## Li1 Nb2 O5 in Pnma
optB88-vdW results
remark: doubtful: a missing or small moment may come from starting with too little spin, or none
mean density of states in a window of roughly ±0.4 eV centred on EF: 0.434 states/eV per atom